DFT results

* intermetallic Mn₅Rh₂ (C2/m): r²SCAN volume 14.0 A^3/atom
* W₈TiSc₇Sr₁₆O₄₈ (P1̄): r²SCAN+U formation enthalpy -3.16 eV/atom
* CaSnO3 (Pnma): r²SCAN ρ_calc 5.55 g/cm^3, signed distance to the hull of all other phases (positive above) -24 meV/atom, cohesive energy (E_coh) 5.27 eV/atom [experiment: density = 5.572 g/cm³ (perovskite type, X-ray cell volume)]
* TiLi₂O₂F (P3̄m1): r²SCAN volume 8.8 A^3/atom